DFT results

| Formula | Case | Theory | Remark | Effective coordination number in cation layer 1, counted from the positively polarized surface | Effective coordination number in cation layer 2, counted from the positively polarized surface | Effective coordination number in cation layer 3, counted from the positively polarized surface | Effective coordination number in cation layer 4, counted from the positively polarized surface | Effective coordination number in cation layer 5, counted from the positively polarized surface |
|---|---|---|---|---|---|---|---|---|
| vacuum-separated HfO2 (111) slab containing 5 cation planes and constructed from the non-centrosymmetric orthorhombic structure (space group Pca2_1) | polar axis along c, 2 O per surface replaced by 2 F each, per 45 Å² cell | r2SCAN+rVV10 | not checked against measurements; it may have no barrier to the lower form; only metastable | 5.9 | 6.6 | 6.6 | 6.5 | 6.0 |